Calculated properties

crystal	space group	system	functional	result
Mg4Cd2SeS5	P3m1, trigonal	temperature: 300	r2SCAN	max. principal κL (300 K, BTE, r2SCAN) 11.97 W/(m·K); isotopically pure average lattice thermal conductivity at room temperature (r2SCAN, BTE) 9.35 W/(m·K); four-phonon contribution to the total scattering rate of heat-carrying phonons at room temperature (BTE, r2SCAN) 16.8 %; Λ at κ_cum/κL = 0.5 (r2SCAN phonon BTE, 300 K) 35.1 nm; κph,a (300 K, r2SCAN BTE) 11.97 W/(m·K); phonon thermal conductivity along b at room temperature from r²SCAN Boltzmann transport calculations 11.97 W/(m·K)
La6O8(O2)	P-31m, trigonal	-	r2SCAN	ε_inf 4.33; lowest zone-center optical phonon frequency -106 cm-1; highest phonon frequency at Γ with the non-analytical term correction 981 cm-1
KCuIn2O4	P-3m1, trigonal	-	r2SCAN+U	B0 114 GPa
MgTe9	C2, monoclinic	temperature: 300	Boltzmann equation in r2SCAN+rVV10	isotropic average of the lattice thermal conductivity tensor at room temperature (Boltzmann transport, r2SCAN meta-GGA) 0.76 W/(m·K); lowest principal lattice thermal conductivity at room temperature from the phonon Boltzmann equation with r2SCAN force constants 0.64 W/(m·K); highest-to-lowest directional ratio of lattice thermal conductivity κl at room temperature obtained by solving the BTE with r2SCAN force constants 1.40; mean relative phonon linewidth at room temperature (BTE, r2SCAN) 2.59 %; off-diagonal share of the lattice thermal conductivity at room temperature from r2SCAN Boltzmann transport 17.52 %
LaGeTaO6	P312, trigonal	-	r2SCAN	ε_inf 4.05; lowest zone-center optical phonon frequency 93 cm-1; highest phonon frequency at Γ with the non-analytical term correction 762 cm-1; wavenumber of the lowest infrared-active vibration 93 cm-1; Δn(0) 0.12
chromous fluoride	P2_1/c, monoclinic	temperature: 300	Boltzmann equation in the hybrid HSE06	HSE06-BTE average phonon linewidth normalized by frequency at room temperature 2.96 %; relative weight of the Wigner coherence term in κ_lat at room temperature (BTE with the HSE06 hybrid functional) 5.40 %
(321)-oriented Mg5Cd2Ga surface	I4/mcm, tetragonal	-	r2SCAN	γ_surf 0.68 J m⁻²
W5B4C3	P-6m2, hexagonal	-	r2SCAN	rigidity modulus 287 GPa; Young's modulus 682 GPa